Simulation summary

At the r2SCAN meta-GGA level, Mn₃NiP₂ (space group No. 26) shows a magnetization M of 0.83 μB per atom.
At the r2SCAN+rVV10 level, arsenopyrite-type IrN₂ shows a magnetization M of 0.00 μB per atom.
At the r2SCAN meta-GGA level, Nb₂SiC (space group No. 194) shows a magnetization M of 0.00 μB per atom.
According to HSE06 hybrid DFT, Pr7YNi8Bi8 (space group F-43m) (remark: 4f moments left out) has a magnetization M of 0.00 μB per atom.
At the r2SCAN+rVV10 level, Th3GeTe2 (space group Fddd) shows a magnetization M of 0.00 μB per atom.
At the r2SCAN+rVV10 level, K₂Hg₇ (space group No. 164) shows a magnetization M of 0.00 μB per atom.
At the DFT-LDA level, pyrite-type ZnSe₂ shows a magnetization M of 0.00 μB per atom.
According to r2SCAN+rVV10, Sr₇W₄O₁₉ (space group No. 12) has a magnetization M of 0.00 μB per atom.
According to r2SCAN meta-GGA, Zn₃Mo₂O₉ (space group No. 11) has a magnetization M of 0.00 μB per atom.
At the r2SCAN+rVV10 level, ReAl31Sb8As24 (space group R3m) shows a magnetization M of 0.00 μB per atom.
At the r2SCAN meta-GGA level, MgHgSeS (space group No. 160) shows a magnetization M of 0.00 μB per atom.
At the r2SCAN meta-GGA level, LiMg₂IO₆ (space group No. 146) shows a magnetization M of 0.00 μB per atom.
At the r2SCAN+rVV10 level, MgSbS₂Cl (space group No. 12) shows a magnetization M of 0.00 μB per atom.
According to r2SCAN meta-GGA, La₃MgAl₂ (space group No. 164) has a magnetization M of 0.00 μB per atom.
At the r2SCAN meta-GGA level, ReGa₃ (space group No. 136) shows a magnetization M of 0.00 μB per atom.
At the r2SCAN meta-GGA level, Ba₂₄Nb₁₅O₆₀(SO₄) (space group No. 160) shows a magnetization M of 0.00 μB per atom.
According to r2SCAN+rVV10, Sc4CNS2 (space group P2/m) has a magnetization M of 0.00 μB per atom.
At the r2SCAN meta-GGA level, Cu₈Ti₁₅SbO₄₀ (space group No. 1) (remark: the magnetic order is undecided) shows a magnetization M of 0.08 μB per atom.
At the r2SCAN+rVV10 level, FeIn₃₁Sn₁₆Se₁₆ (space group No. 3) shows a magnetization M of 0.00 μB per atom.
According to r2SCAN meta-GGA, Ni4Pt4Ga (space group I4/mmm) has a magnetization M of 0.41 μB per atom.
At the r2SCAN meta-GGA level, GdPt₂In₅Sn₂ (space group No. 119) shows a magnetization M of 0.00 μB per atom.
At the r2SCAN+rVV10 level, α-MoSi2 (space group I4/mmm) shows a magnetization M of 0.00 μB per atom.
According to r2SCAN+rVV10, TmCoO3 (space group Pnma) (remark: 4f moments left out) has a magnetization M of 0.00 μB per atom.
According to r2SCAN meta-GGA, Cd₂P₂O₇ (space group No. 2) has a magnetization M of 0.00 μB per atom.